NbOCl2Br (#12) by r²SCAN -> average high-frequency dielectric constant 4.431, zero-frequency electronic refractive index (directional average) 2.105
RbTaSI3Cl (#1) by GGA-PBEsol -> average high-frequency dielectric constant 5.438, zero-frequency electronic refractive index (directional average) 2.332
HfZr2SiC4 (#156), +1.5% biaxial strain parallel to (11-20), zero out-of-plane strain by GGA-PBEsol (remark: doubtful) -> average high-frequency dielectric constant 15.18, zero-frequency electronic refractive index (directional average) 3.895
ilmenite-type zinc tin trioxide by GGA-PBEsol -> average high-frequency dielectric constant 4.854, zero-frequency electronic refractive index (directional average) 2.203, double refraction (ne − no) -0.072
Cu2AlGaTe4 (#82) by r²SCAN (remark: doubtful) -> average high-frequency dielectric constant 10.04, zero-frequency electronic refractive index (directional average) 3.169
CsMgCuSe2 (Cmme) by r²SCAN -> average high-frequency dielectric constant 4.425, zero-frequency electronic refractive index (directional average) 2.104
Ba2B2S5 (#1) by r²SCAN -> average high-frequency dielectric constant 3.776, zero-frequency electronic refractive index (directional average) 1.943
Fr2Na2TeSe (Imma) by r²SCAN -> average high-frequency dielectric constant 4.086, zero-frequency electronic refractive index (directional average) 2.021